DFT results

Q: What does r2SCAN on r2SCAN+rVV10 geometries give for a C atom (bonded to H, N and C, and to Mo of the surface; one of 2 alike) of intact adsorbed imidazole on bare (110)-oriented molybdenum surface (surface concentration Γ = 0.89 nm⁻²)?
A: The ground-state QTAIM charge of C is 0.15 e, the Bader charge on C in the core-hole state, including the charge of the hole is -0.84 e, the Bader electrons gained by the adsorbate upon core-hole creation (overestimates the charge transfer) is 0.86 and the spread of initial-state C 1s binding-energy shifts over like sites (maximum minus minimum) is 0.23 eV.

Q: What does ωB97M-V//ωB97X-D3(BJ) give for the product complex for the gas-phase ligand-exchange reaction TaF<sub>5</sub> + SiH<sub>2</sub>Cl<sub>2</sub> → TaClF<sub>4</sub> + SiH<sub>2</sub>ClF (spin-zero state) (remark: not checked against measurements)?
A: The H − H(separated reactants) at 298 K is -49.6 kJ/mol.